compound  space group  system  theory  remark  result
Ga2YBN4  P3m1  -  GW (G₀W₀@PBE)  -  calculated band gap 2.0 eV
Fe2PtNi  Cmmm  -  DFT-PBEsol  -  density of states within about 0.2 eV of the Fermi level 0.652 states/eV per atom; mean Fermi velocity 4.228 10⁵ m/s; spin polarisation near the Fermi level -47.99 %; largest spin moment on one atom 2.820 μB
ordered Cs0.5K0.5Cl  Cmcm  -  DFT-HSE06  -  calculated band gap 5.7 eV
NiCoO2  R-3m  -  MACE-MPA-0 (machine-learned potential)  -  volume 10 Å³/atom
Si5CGe4  R3m  -2% uniaxial strain along [0001]  DFT-PBEsol  -  volume 19 Å³/atom
CsRbSnBr2Cl4  I-4m2  -  DFT-PBE  doubtful: the differences between the cells may be largely numerical noise or rounding  mean electron mass 0.55 m_e
Sr2TiN2I2  I4/mmm  external pressure of 10 GPa  DFT-HSE06  -  calculated band gap 1.2 eV
Lu2TaNbO8  C2  -  DFT-PBE  -  energy of formation -3.3 eV/atom
YInN2  Cm  (010) biaxial strain, ε = +3.6%  DFT-PBEsol  -  calculated smallest direct gap 0.875 eV
VNb2TaO8  Cmmm  -  DFT-HSE06  -  largest spin moment on one atom 2.310 μB
PdBrCl  Cc  -  rev-vdW-DF2  -  volume 25 Å³/atom
GaFeO3  R32  (11-20) biaxial strain, ε = -2.4%  CHGNet 0.3.0 (machine-learned potential)  not the ground state  volume 10 Å³/atom